Simulation summary

Formula	Space group	System	Functional	Result
C	Fd-3m, #227	aluminum substitutional, charge 0, spin 1/2, about C3v symmetry, nucleus: C with 4 C at 1.50 to 1.56 Å, 1.5 Å from the atom with the most spin, mean of 3 alike	hybrid DFT (HSE06)	A<sub>iso</sub>(¹³C) -11.4 MHz; axial component b of the carbon-13 hyperfine tensor (A∥ = a + 2b) 3.36 MHz; atomic spin population (Voronoi partitioning) 0.014 electrons; s contribution to the site's PAW-sphere spin magnetisation -0.001 electrons; atomic p spin population ρ<sub>p</sub> (PAW sphere) 0.007 electrons
zinc-blende SiC	-	nitrogen interstitial, 3C polytype, charge +2, spin 1/2, about C2v symmetry, nucleus: C with 1 N at 1.26 Å and 2 Si at 1.89 Å, 1.26 Å from the atom with the most spin	DD-PBE0 on HSE06 geometries	A<sub>iso</sub>(¹³C) -25.4 MHz; axial component b of the carbon-13 hyperfine tensor (A∥ = a + 2b) 20.5 MHz; atomic spin population (Voronoi partitioning) 0.155 electrons